We ran HSE on Rh replacing Zr in monoclinic ZrO₂ (charge 0, spin 1/2, about C1 symmetry, nucleus: Zr with 7 O at 2.07 to 2.27 Å, 3.61 Å from the atom with the most spin) (remark: not checked against measurements) and found that its quadrupole coupling eQVzz/h of ⁹¹Zr is -20.5 MHz and its field-gradient asymmetry η is 0.78. We ran PBEsol on HSE06 geometries on F replacing O next to La replacing Zr in HfZrO₄ (Pc) (polar orthorhombic phase, Hf and Zr in alternate (001) planes, charge -1, spin 1/2, on the O site with 1 Hf and 2 Zr at a mean 2.11 Å, about C1 symmetry, nucleus: Zr with 6 O at 2.11 to 2.42 Å and 1 F at 2.17 Å, with the most spin) (remark: not checked against measurements; this charge is never the stable one) and found that its quadrupole coupling eQVzz/h of ⁹¹Zr is 21.1 MHz. We ran HSE on La on Zr's site next to N on O's site in ZrSiO4 (I41/amd) (charge +1, spin 1/2, about C1 symmetry, nucleus: Zr with 7 O at 2.04 to 2.50 Å and 1 N at 2.26 Å, 2.26 Å from the atom with the most spin) (remark: a lower, rearranged state exists) and found that its quadrupole coupling eQVzz/h of ⁹¹Zr is 26.4 MHz, its field-gradient asymmetry η is 0.87, its net spin on the atom (in its Voronoi cell) is 0.004 electrons, its net s spin on the atom (in its PAW sphere) is -0.001 electrons, its net p spin on the atom (in its PAW sphere) is 0.001 electrons and its net d spin on the atom (in its PAW sphere) is 0.001 electrons. When C replacing N next to Zr replacing Al in wurtzite AlN (P6₃mc) (charge +1, spin 1/2, about C3v symmetry, nucleus: Zr with 3 N at 2.04 Å and 1 C at 2.10 Å, part of the defect, 2.1 Å from the atom with the most spin) is calculated with DD-PBE0 on HSE06 geometries, the quadrupole coupling eQVzz/h of ⁹¹Zr is -44.9 MHz and the net spin on the atom (in its Voronoi cell) is 0.137 electrons. When W replacing Hf next to Zr replacing Hf in monoclinic HfO₂ (charge 0, spin 1, about C1 symmetry, nucleus: Zr with 7 O at 2.04 to 2.27 Å, part of the defect, 3.91 Å from the atom with the most spin) is calculated with r2SCAN on HSE06 geometries (remark: not checked against measurements), the quadrupole coupling eQVzz/h of ⁹¹Zr is -26.4 MHz. We ran PBEsol on HSE06 geometries on Zr replacing Si next to a Cu interstitial defect in α-quartz SiO₂ (P3₂21) (charge 0, spin 1/2, about C1 symmetry, nucleus: Zr with 4 O at 1.93 to 2.00 Å and 1 Cu at 2.61 Å, part of the defect, 2.61 Å from the atom with the most spin) (remark: not checked against measurements; this charge is never the stable one) and found that its quadrupole coupling eQVzz/h of ⁹¹Zr is 29.1 MHz.